monoclinic hafnium dioxide, Hf-site Bi (Bi_Hf), net spin 1 μB at charge 0 and 0 μB at charge -1 by r2SCAN meta-GGA (remark: one charge is never the lowest (negative U)) → mass-weighted lattice relaxation ΔQ between the 0 and -1 charge states 1.34 amu^½ Å, maximum atomic displacement between charge states 0 and -1 0.10 angstrom